formula & symmetry & system & theory & result & lab value \\
\hline
A15 SnV$_3$ & - & ε$_{biax}$ = -1% in the (111) plane & HSE06 & theoretical band-gap energy 0.00 eV & unstrained SnV3 (A15, Pm-3n): band gap 0 eV (a metal, no gap) \\
CdCrF$_6$ & R-3, No. 148 & - & HSE06 & enthalpy of formation -2.52 eV atom⁻¹ & - \\
Ag$_2$CoI$_4$ & P-42m, No. 111 & spin-parallel state & r²SCAN+rVV10 & magnetic moment per atom 0.43 μB/atom & - \\
CH$_3$Cl & Cmc2$_1$, No. 36 & - & HSE12 & electron band mass 0.80 mₑ & - \\